Calculated properties

- tetragonal Al2RhFe (110) in P4/mmm, No. 123, d_slab = 8.2 Å: r²SCAN surface energy 1.86 J/m2
- cubic Na (111) in Im-3m, No. 229, d_slab = 14.5 Å: r2SCAN+D3(BJ) (remark: doubtful: it includes the strain energy of another functional's geometry) surface energy 0.33 J/m2; vs experimental value: Na (Im-3m): mean surface energy = 0.28 J/m²
- tetragonal Al5CuPtCo (110) in P4mm, No. 99, d_slab = 10.0 Å: MACE-MPA-0 (machine-learned potential) surface energy 1.18 J/m2
- PdRhO2 delafossite (10-10), d_slab = 5.2 Å: HSE (remark: doubtful: it includes the strain energy of another functional's geometry) surface energy 1.98 J/m2
- hexagonal In3CuIr2Mg3 (10-10) in P-62m, No. 189, d_slab = 13.2 Å: r2SCAN+D3(BJ)-ATM surface energy 1.52 J/m2
- hexagonal AgSrP (11-20) in P6_3/mmc, No. 194, d_slab = 6.5 Å: DFT-LDA (remark: doubtful: it includes the strain energy of another functional's geometry) surface energy 1.23 J/m2
- V4AuCuC2 in P-6m2, (11-20) surface, 5.8 Å film: HSE (remark: doubtful: it includes the strain energy of another functional's geometry) surface energy 2.54 J/m2
- rhombohedral Al4GaP2As3 (11-20) in R3m, No. 160, d_slab = 4.0 Å: r2SCAN+SOC surface energy 0.70 J/m2
- monoclinic ZnCd2PbSe4 (010) in Cm, No. 8, d_slab = 4.2 Å: DFT-LDA (remark: doubtful: it includes the strain energy of another functional's geometry) surface energy 0.27 J/m2
- monoclinic Sn2Ag3Au4 (100) in C2/m, No. 12, d_slab = 8.7 Å: MS1 (remark: doubtful: it includes the strain energy of another functional's geometry) surface energy 0.60 J/m2
- CuMoO4-III in P-1, (100) surface, 4.6 Å film: HSE (remark: not the ground state) surface energy 2.32 J/m2
- rhombohedral SnScO2 (11-20) in R-3m, No. 166, d_slab = 6.4 Å: MACE-MPA-0 (machine-learned potential) surface energy 0.94 J/m2